We ran rev-vdW-DF2 on Mo(N(CH3)2)4/Mo5Si3(110) (Si-terminated) (remark: some starts fell apart, so it may be short-lived) and found that its shortest Mo-Si distance (adsorbate Mo, surface Si) is 2.33 Å, its shortest N-Si distance (adsorbate N, surface Si) is 1.90 Å, its longest Mo-N bond length in the adsorbate is 2.35 Å and its longest C-N bond length in the adsorbate is 1.48 Å.
We ran rev-vdW-DF2 on a MoO2 adsorbate on Si-terminated Mo3Si(110) bearing 11.8 O atoms nm⁻² (in-plane cell area 1.35 nm²) (remark: the surface itself rearranges; the layer rearranges into a higher form than its reference, and a lower one may exist; the layer has a lower arrangement that the search missed) and found that its shortest Mo-Si distance (adsorbate Mo, surface Si) is 2.42 Å, its shortest bond from adsorbate Mo to surface Mo is 2.80 Å, its shortest O-Si distance (adsorbate O, surface Si) is 1.67 Å and its longest Mo-O bond length in the adsorbate is 1.88 Å.
When Mo((CH3)3CN)2(N(CH3)2)2 adsorbed on Si-terminated tetragonal MoSi2(112) precovered with 1.8 (CH3)3CN per nm² (in-plane cell area 1.65 nm²) is calculated with rev-vdW-DF2 (remark: the surface itself rearranges), the shortest Mo-Si distance (adsorbate Mo, surface Si) is 2.55 Å, the shortest N-Si distance (adsorbate N, surface Si) is 1.78 Å, the maximum C–C bond distance in the adsorbate is 1.54 Å, the longest Mo-N bond length in the adsorbate is 2.23 Å and the longest C-N bond length in the adsorbate is 1.50 Å.